First-principles data

Within DFT (r2SCAN), Hf2Ni3PdAl2 [P-4m2] is found to have a ρ_calc of 9.96 g/cm^3.
YMg2Ag2Sn2 intermetallic [R-3m] was studied in DFT (r2SCAN), where its ΔE_f equals -0.36 eV atom⁻¹.